We ran LC-ωPBE-D3(BJ)/SMD//B3LYP-D4 with no outer waters on the aqueous conversion of [Zr(H2PO4)(OH)(H2O)6]²⁺ (dodecahedral, singlet, ligand bound by 1 phosphoryl O, protonated at phosphoryl O ×2) to [Zr(H2PO4)(OH)(H2O)5]²⁺ (pentagonal bipyramidal, singlet, ligand bound by 1 phosphoryl O, protonated at phosphoryl O ×2) (balanced by liquid water; ligand, in any protonation state: phosphate) (remark: not checked against measurements) and found that its change in standard Gibbs free energy at 25 °C is -4.9 kJ mol⁻¹.

We ran PBEsol on HSE06 geometries on an interstitial Mo atom in monoclinic HfO2 (charge state +1, total spin 1/2, approximate point group C1) and found that its total spin-up minus spin-down population of the Hf atoms is 0.06 electrons, its total spin-up minus spin-down population of the Mo atoms is 0.72 electrons and its total spin-up minus spin-down population of the O atoms is 0.22 electrons.

When a surface Mo atom (bonded to O and 10 Mo, and to 2 O of the adsorbate; 1.1 Å below the adsorbate-free surface's top heavy atom) beside reacted RuO4 (split into O3Ru (on Mo) and O (on Mo)) on p(2×1)-O/Mo(110) (0.5 ML, threefold hollow) (coverage 0.89 × 10¹⁴ cm⁻²) is calculated with r2SCAN on r2SCAN+rVV10 geometries (remark: other products may be lower), the ground-state QTAIM charge of Mo is 0.78 e and the q_Bader(Mo) with the core hole (hole charge included) is 0.31 e.

We ran ωB97M-V/C-PCM//B3LYP-D4 on HF-induced splitting of GaCl2(H2O)-SbH2 (GaSb model cluster) at its Ga–Sb bond under aqueous conditions (3 additional explicit waters, etchant concentration 1 mol/L, via initial coordination of the entering group to the metal) (remark: this method missed its lab check; the metal has fewer neighbors than in many solids, so may react far more easily than its film; the metal may hold too few waters; ωB97M-V's barriers on metals are below measured ones) and found that its overall free-energy barrier ΔG‡ (25 °C, largest climb from the reactants or any earlier minimum) is 90.9 kJ mol⁻¹ and its log10 of the Eyring rate constant per bond (s⁻¹) at 25 °C and 1 M etchant is -3.1.

We ran RPBE ΔSCF on r2SCAN+rVV10 geometries on a Hf atom (bonded to 4 Cl, and to 2 Ru of the surface) of intact adsorbed HfCl4 on adsorbate-free Ru(0001) (coverage 0.99 × 10¹⁴ cm⁻²) (remark: its lab check passed, but had no case like this; its calibration, in a metal, may not carry over; less sure for a transition metal in a compound) and found that its Hf 4f7/2 binding energy (referenced to the Fermi level, calibrated to one measured line) is 15.44 eV.

When a shorted FeCAP made of (111)-oriented Pca21 Hf0.5Zr0.5O2 and Ru(0001) electrodes (6 cation planes thick, ordered alloy, hcp Ru strained to fit the film, abrupt single-domain model, polarization counted from cubic fluorite, with 1/4 O removed for each outermost cation at its top interface, polarized away from the top interface) is calculated with LDA on r2SCAN+rVV10 geometries (remark: the same calculation in HSE06 missed its lab check), the φBn at the interface where P points from the electrode into the film is 1.36 eV, the electron Schottky barrier height with polarization pointing toward the interface is 1.69 eV, the hole injection barrier at the electrode from which the polarization points away is 2.60 eV and the depth of the valence-band maximum below the electrode Fermi level (P toward the interface) is 2.27 eV.

We ran transition-state theory on HSE06-D3(BJ)//r2SCAN+rVV10 on the reaction O-[C3H9Si]* + HfCl4 → O-HfCl3* + [C3H9Si]Cl at a full inhibitor layer of (dimethylamino)trimethylsilane (bound by SiMe3(NMe2) + H* → SiC3H9* + C2H7N; 3.9 per nm²) on OH-terminated amorphous Ta2O5 (4.7 OH nm⁻²) (cell footprint 1.27 nm², gas pressure set to 10 Pa) (remark: not checked against measurements; a higher saddle may lie on the way; one patch of a glass that a learned potential made; the slab has a lower form; with estimated vibrations) and found that its Arrhenius activation energy at 250 °C, relative to the adsorbed state is 2.42 eV, its log10 of the rate constant from the adsorbed state in s⁻¹ at 250 °C is -11.2, its log kb (base 10, backward reaction, s⁻¹) at 250 °C is -0.2 and its log10 of the reactive uptake coefficient at 250 °C is -23.2.

We ran HSE06 (relaxed in HSE06) on one N atom replacing one O atom in amorphous In-Zn oxide (In:Zn atomic ratio 1:3) (EF = EC, relative to ½N2 and ½O2, O site bonded in the pristine host to Zn at 1.95, 1.98 and 2.01 Å and In at 2.22 Å) (remark: a learned potential made the glass; not checked against measurements, and a related check on crystals missed; one site in one model) and found that its ΔEf (charge +1) is 5.73 eV, its ΔEf (charge 0) is 4.76 eV and its ΔEf (charge -1) is 3.63 eV.

We ran r2SCAN+rVV10//rev-vdW-DF2 on the bond-breaking step that turns adsorbed CH3C(CH2)O into adsorbed CH3C(CH)O plus hydrogen adatom on N/Ti-terminated TiN(100) (remark: not checked against measurements) and found that its ΔE_rxn (species adsorbed separately) is 0.91 eV.

We ran RPBE ΔSCF on r2SCAN+rVV10 geometries on a C atom (bonded to 3 H and O; one of 3 alike) of gaseous trimethoxyborane (B(OMe)3) (isolated gas-phase molecule) and found that its C 1s core ionization energy (vacuum-level reference, calibrated using one measured peak) is 292.10 eV and its C 1s core-level shift with respect to C bound to 4 H atoms in gaseous CH4 is 1.26 eV.

We ran HSE06 on r2SCAN geometries on an O atom (bonded to 3 In and 1 Ga; 3.52 Å from the defect) at interstitial H (charge -1; as H on metal; nearest metals Zn at 1.8 Å, In at 1.8 Å, In at 2.8 Å, Ga at 2.9 Å and In at 3.0 Å) in amorphous In-Ga-Zn oxide (In:Ga:Zn = 4:1:1) (remark: such values missed their lab check; a learned potential made the glass; usually not the lowest form at this charge) and found that its C_Q(¹⁷O) is 4.21 MHz.

We ran r2SCAN on r2SCAN+rVV10 geometries on a C atom (bonded to 3 H and N; one of 3 alike) of intact adsorbed NMe3 on bare α-Al2O3 (0001) substrate (coverage 0.73 × 10¹⁴ cm⁻²) and found that its ground-state QTAIM charge of C is 0.27 e, its q_Bader(C) with the core hole (hole charge included) is -0.81 e and its gain in QTAIM electron population of the adsorbate due to the core hole (exaggerates the charge transfer) is 0.08.

When the gas-phase reaction IrCp(CO)(NH3) → IrCp(CO) + NH3 is calculated with PBE0-D3(BJ) (remark: not checked against measurements; a ground state's spin is unsure), the ΔH_diss(298 K) of the bond is 146.4 kJ mol⁻¹ and the ΔS(298 K, 1 bar) for the reaction is 156 J/(mol K).

We ran r2SCAN-D4/SMD//B3LYP-D4 with no outer waters on inner-sphere complex formation in water ([Fe(H2O)6]³⁺ + Cl⁻ ⇌ [FeCl(H2O)5]²⁺ + H2O) (remark: the same calculation in ωB97M-V/SMD missed its lab check; the method's mean absolute error on like measurements is 8.8 log units) and found that its log10 of the complex formation constant at 25 °C is 16.9.

We ran LAK on r2SCAN geometries on an O atom (bonded to 1 In and 2 Ga at 1.80 to 2.11 Å) in amorphous In-Ga oxide (In:Ga = 1:2) (defect-free, quenched sample 2) (remark: such values missed their lab check; a learned potential made the glass) and found that its C_Q(¹⁷O) is -4.03 MHz.

We ran one-shot HSE06 on r2SCAN+rVV10 orbitals and geometries on a vacuum-separated ZrO2 (001) slab containing 6 cation planes and constructed from the tetragonal structure (space group P42/nmc) (1 oxygen per 26 Å² of each face exchanged for 2 fluorine apiece, indices for lattice parameters 3.6, 3.6 and 5.2 Å) (remark: not checked against measurements) and found that its energy of the parent bulk crystal relative to the bulk monoclinic (P21/c) phase is 96.6 meV per cation.

When a vacuum-separated ZrO2 (-111) slab containing 6 cation layers and constructed from the monoclinic structure (space group P21/c) (bare slab, 2 La_Zr + 1 V_O per 44 Å² cell, La in the middle layers) is calculated with r2SCAN+rVV10 (remark: not checked against measurements), the average effective coordination number of La is 6.6, the mean La–ligand bond length is 2.409 Å, the mean net atomic charge of La from Bader analysis is 2.13 e, the minimum distance between lanthanum atoms is 3.65 Å, the d_min(La–V_O) is 1.65 Å and the mean Δ(bond vector) far from dopants is 0.07 Å.

We ran GGA-PBEsol on the band of the bend of NH bonded to two Si (2 modes per cell) at the reacting site before the step N-H* + SiH2I2 → N-SiH2I* + HI on β-Si3N4(0001) functionalized with NH2 at 6.0/nm² and NH at 6.0/nm² (1.5 nm² supercell) (remark: not checked against measurements) and found that its IR intensity per cell with the field normal to the surface is 18 km/mol.

When the aqueous reaction H2O + GaCl2(SbH2)(H2O) → GaCl2(OH)(H2O) + SbH3 (undissociated molecules at 1 mol/L in pure water, no explicit solvent) is calculated with LC-ωPBE-D3(BJ)/SMD//B3LYP-D4 (remark: checked against only a few measurements), the ΔG at 25 °C is 6.6 kJ mol⁻¹.

When K on the Ba site at the 180° ferroelectric domain wall on the (100) plane in tetragonal BaTiO3 (film lattice parameters a and b pinned to SrTiO3, defect charge -1, on site (0, 0, 0) of the non-polar prototype cell, one defect in every 65 Å² of wall plane) is calculated with r2SCAN+rVV10 (remark: not checked against measurements; uncorrected for its images' field, which can attract the wall), the Eb to the domain wall (positive if attractive) is 0.000 eV and the magnitude of ΔE between the domains on either side of the wall is 0.000 eV.

We ran ωB97M-V//ωB97X-D3(BJ) on the gas-phase dissociative ionization e⁻ + SiCl(NH2)2 → Si(NH2)2 + Cl⁺ + 2 e⁻ (remark: not checked against measurements) and found that its 0 K thermochemical threshold energy is 15.62 eV.

When P on N's site in BN (space group F-43m) (neutral, 1e20 defects/cm³) is calculated with PBEsol (partly with r2SCAN force constants) + T-matrix and Boltzmann transport (remark: the same calculation in r2SCAN missed its lab check), the κL reduction at 300 K is 39 % and the thermal resistivity increment ΔW (300 K) is 0.74 m K/kW.

We ran optB88-vdW//rev-vdW-DF2 on the reaction Cu(acac)2* → Cu(acac)* + acac* on Al-terminated θ-CuAl2(001) precovered with 5.5 C2H5 per nm² (1.83 nm² cell, acac: acetylacetonate) (remark: the same calculation in rev-vdW-DF2 missed its lab check on clean surfaces' barriers; the surface itself rearranges; the layer rearranges into a higher form than its reference, and a lower one may exist; getting through the layer probably has a higher barrier; it binds differently on the clean surface; the clean surface's value is doubtful; the top lies below the separated reactants or products) and found that its transition-state energy relative to that on the clean surface, both referenced to the gas phase is 3.33 eV.

We ran G0W0 from r2SCAN + r2SCAN relaxation energies on Mg at the Ce position in ceria (CeO2) (space group No. 225) (remark: r2SCAN misplaces the host's 4f levels; the host's gap may be too narrow; the carriers probably lie mostly on the host's atoms; not converged with the cell's size; not checked against measurements) and found that its transition level ε(+/0) measured from the VBM is 0.97 eV.

When the reaction AlH(CH3)2* + NiCl2* → AlH(CH3)2Cl* + NiCl* on Al/Ni-terminated NiAl(110) is calculated with rev-vdW-DF2 (remark: this method puts whole depositions too far uphill), the ΔE_rxn (species adsorbed separately) is 0.56 eV.

We ran r²SCAN on Al at the In position in bixbyite In2O3 (at the 8a Wyckoff position with 6 O nearest neighbours, average distance 2.18 Å) and found that its Bader charge of the Al atom in charge state +2 is 2.59 e and its Bader charge of the Al atom in charge state 0 is 2.59 e.

We ran rev-vdW-DF2//r2SCAN+rVV10 on the reaction MoO2Br2 → MoO2Br2* (in which the surface's N-H bond parts) on AlN(0001), with NH2 on three in four of the top Al atoms and NH3 on the rest (1.00 nm² cell) (remark: r2SCAN+rVV10 missed its lab check on barriers; includes a surface proton's move; the polar slab has an unscreened field) and found that its reaction barrier from the adsorbed state is 0.73 eV.

We ran r2SCAN+rVV10 on erbium-doped ZrO2 in the polar Pca2_1 phase, Er on 6.25% of cation sites with compensating V_O on 1.56% of O sites ((001) thin film under 0% biaxial strain, one quasirandom Zr30Er2O63 supercell) and found that its effective coordination number around Er is 6.4, its average bond distance of Er to its bonded neighbors is 2.251 Å, its effective coordination number around Zr is 6.6, its average bond distance of Zr to its bonded neighbors is 2.144 Å, its effective coordination number around O is 3.4 and its average bond distance of O to its bonded neighbors is 2.147 Å.

When the gas-phase reaction Co(acac)3 + HF → CoF(acac)2 + Hacac (acac: acetylacetonato) is calculated with transition-state theory on ωB97M-V//PBE0-D3(BJ) (remark: not checked against measurements; the products need a change of spin; the barrier from the reactants' complex may be much higher), the log10 k_eff (s⁻¹) per molecule at 100 Pa co-reactant pressure and 200 °C is -7.8, the log10 k_eff (s⁻¹) per molecule at 100 Pa co-reactant pressure and 300 °C is -5.8 and the log10 k_eff (s⁻¹) per molecule at 100 Pa co-reactant pressure and 400 °C is -4.3.

We ran HSE06 ΔSCF on an O atom (bonded to 2 Si at 1.62 to 1.63 Å with an angle of 120°; 2.7 Å from the defect's centre; 5.8 Å into the amorphous SiO2 from the interface) at an O vacancy (charge 0; 5.1 Å into the amorphous SiO2 from the interface) in a stack of SiO2 on (111) silicon (remark: atoms' shifts narrowly missed their lab check; one small model of the interface) and found that its ΔEB(O 1s) referenced to the average line position inside the a-SiO2 layer without the defect is -0.10 eV.

We ran CCSD(T)//ωB97X-D3(BJ) on the gas-phase ion-pair formation e⁻ + GeH2F → GeHF⁺ + H⁻ + e⁻ (remark: not checked against measurements) and found that its 0 K thermochemical threshold energy is 10.93 eV.

We ran transition-state theory on rev-vdW-DF2//r2SCAN+rVV10 on the reaction Mo(NMe2)4 → C8H23MoN4* + H* (by C-H scission; Mo(NMe2)4 = tetrakis(dimethylamido)molybdenum) at a full inhibitor layer of butanethiol (bound by BuSH → C4H9* + S* + ½ H2; 2.7 per nm²), less one molecule per cell, on clean tungsten (110) surface (cell footprint 1.48 nm², gas pressure set to 10 Pa) (remark: not checked against measurements; an unconfirmed saddle; assumes that the H is carried off; its electronic state is in doubt; with estimated vibrations) and found that its log10 of the site-normalised net rate (s⁻¹) at 150 °C, parallel reactions not considered is -0.8, its log10 of the site-normalised net rate (s⁻¹) at 250 °C, parallel reactions not considered is -1.8 and its log10 of the site-normalised net rate (s⁻¹) at 350 °C, parallel reactions not considered is -2.5.